Computed values

| compound | space group | method | result |
|---|---|---|---|
| Au8Pt3 | C2/m, monoclinic | MS-PBEl | density of states within about 0.4 eV of the Fermi level 0.406 states/eV per atom |
| Cd2Sn2HgTe5 | P-1 | r2SCAN | density of states within about 0.4 eV of the Fermi level 0.262 states/eV per atom |
| Ru9O10 | P-1 | r2SCAN | density of states within about 0.4 eV of the Fermi level 0.693 states/eV per atom |
| NiCoFe14 | I4/mmm, tetragonal | r2SCAN | density of states within about 0.4 eV of the Fermi level 0.517 states/eV per atom; spin polarisation near the Fermi level -38.26 %; largest spin moment on one atom 2.709 μB |